First-principles data

the (11-20) LuYPCl surface (space group R3m) (film thickness 7.8 Å) was studied in PET-OMAD-S (machine-learned potential), where its surface energy equals 0.93 J/m^2. Within PET-OMAD-S (machine-learned potential), ruthenium-site molybdenum (Mo(Ru)) in RuCuGa4 (space group Pmmm) (site fraction 1/4) is found to have a substitution energy E_sub of 1.34 eV. Pb substituting for Mg (site 2 of 3) in MgSi (space group P-1) (1 in 18) was studied in DFT-PBE, where its electronic DOS in a window of about ±0.4 eV centered on the Fermi energy equals 0.271 states/eV per atom. Pb3Sn2S5 (space group C2/m) was studied in DFT-PBE, where its minimum nearest-neighbour distance equals 2.921 Å. Lithium-site copper (Cu(Li)) (next to 1 Cd, 10 Li and 3 Zn) in Li6CdZn (space group R-3m) (site fraction 1/24) was studied in LAK, where its electronic DOS in a window of about ±0.4 eV centered on the Fermi energy equals 0.372 states/eV per atom. Selenium-site phosphorus (P(Se)) (next to 3 W) in WMoSe2Te2 (space group P3m1) (P doping level: 12.5%) was studied in DFT-PBE (remark: doubtful: the moment doesn't fit the electron count, so bands are partly filled on this k-mesh), where its calculated HOMO-LUMO gap equals 0.000 eV. Within DFT-PBEsol, a neutral Nb vacancy in Nb2CN (space group P-3m1) (36-atom cell, from the pure elements) is found to have an E_form of 4.14 eV. the (1 1 0) HfSiO4 surface (space group I4_1/amd) (film thickness 9.4 Å) was studied in PBE0@PBE, where its calculated smallest direct gap equals 6.944 eV. the (11-20) TiTaCN surface (space group R3m) (film thickness 4.6 Å) was studied in PET-OMAD-S (machine-learned potential), where its surface energy equals 3.38 J/m^2. Within r2SCAN+rVV10, Ga substituting for Pt in CoPtSi4 (space group R-3m) (25% Ga) is found to have an electronic DOS in a window of about ±0.4 eV centered on the Fermi energy of 0.250 states/eV per atom. the (0 1 0) Sb4Se3Te3 surface (space group C2/m) (film thickness 4.2 Å) was studied in SevenNet-l3i5+D3(BJ) (machine-learned potential), where its surface energy equals 0.35 J/m^2. Within PET-OMat-S+D3(BJ) (machine-learned potential), indium-site cadmium (Cd(In)) in InGaAlN3 (space group Imm2) (site fraction 1/5) is found to have a substitution energy E_sub of 1.76 eV. The (111) surface of Ru (space group Fm-3m) (6.6 Å film) was studied in PET-OMAD-S (machine-learned potential), where its surface energy equals 2.61 J/m^2. A neutral chlorine-site vacancy (V(Cl)) in a sheet of CdCl2 (Cd-rich limit, 36-atom supercell) was studied in WC (remark: doubtful: a missing or small moment may come from starting with too little spin, or none), where its E_form equals 1.89 eV. Within DFT (LDA), a free-standing 2D crystal of Fe3NiI4Br4 is found to have a magnetization M of 1.15 Bohr magnetons per atom. Zirconium-site titanium (Ti(Zr)) in HfSnZr2O6S2 (space group Fmm2) (site fraction 1/4) was studied in DFT-PBEsol (remark: doubtful), where its substitution energy E_sub equals 1.22 eV. Within PET-OMat-S (machine-learned potential), AuCu2AsS4 (space group P-42m) is found to have a ΔHf of -0.08 eV per atom. InAlGa2PAs3 (space group Pm) was studied in PBE+D3(BJ), where its InGa3PAs3–InAl3PAs3 mixing energy (Pm endmembers as reference) equals -3.365 meV atom⁻¹. the (11-20) ilmenite NaSbO3 surface (film thickness 8.0 Å) was studied in DFT-HSE06, where its valence band maximum below the vacuum level equals 8.11 eV. Within PET-OMAD-S (machine-learned potential), the (010) surface of Cd2ZnSTe2 (space group Cm) (4.4 Å film) is found to have a surface energy of 0.25 J/m^2. The (001) surface of rutile GeO2 (space group P42/mnm) (4.4 Å film) was studied in DFT-PBE, where its valence band maximum below the vacuum level equals 6.91 eV. Within DFT (LDA), the (11-20) TaNbC2 surface (space group R-3m) (film thickness 4.7 Å) is found to have a surface energy of 3.85 J/m^2. CuAuSn (space group I4/mmm) was studied in MACE-MPA-0 (machine-learned potential), where its ΔHf equals -0.09 eV per atom. Within DFT-PBE, the (1 1 0) zinc-blende HfC surface (film thickness 8.8 Å) is found to have a calculated energy band gap of 0.00 eV. Within DFT-PBEsol, In3AlGa2P2As4 (space group C222) is found to have a calculated energy band gap of 0.20 eV. A free-standing 2D crystal of InGaSe2 (space group R3m) (4-layer stack) was studied in PBE+D3(BJ), where its calculated smallest direct gap equals 0.602 eV. Within HSE06@PBE, a sheet of Hf3ZrSe8 (space group C2/m) (2 layers) is found to have a valence band maximum below the vacuum level of 5.98 eV. Within DFT-PBEsol, the (11-20) Sn2SSe surface (space group R-3m) (film thickness 8.3 Å) is found to have a mean NN distance of 2.670 Å, a vertical distance between the film's topmost and bottommost nuclei of 6.343 Å and a minimum nearest-neighbour distance of 2.633 Å. Aluminum-site mercury (Hg(Al)) in Li2PdAl (space group F-43m) (site fraction 1/8) was studied in SCAN (remark: doubtful: it includes the strain energy of another functional's geometry), where its substitution energy E_sub equals 0.42 eV. The (001) surface of orthorhombic PtSi (space group Pnma) (14.8 Å film) was studied in DFT-PBEsol, where its surface energy equals 1.72 J/m^2. the (0 1 0) SiO2 surface (space group Pna2_1) (film thickness 10.6 Å) was studied in SevenNet-0 (machine-learned potential), where its surface energy equals 1.88 J/m^2. Experiment gives SiO2 (amorphous) a mean surface energy of 0.259 J/m² (296 K, heat of solution). the (11-20) AuAg surface (space group R-3m) (film thickness 8.8 Å) was studied in DFT-PBE, where its surface energy equals 0.89 J/m^2.